First-principles data

Measurements on unstrained PbTe (Fm-3m) find a band gap of 0.3 eV (298 K).
Q: What does GLLB-SC give for PbTe (Fm-3m) (constrained to the CaTe lattice)?
A: The calculated bandgap is 1.05 eV.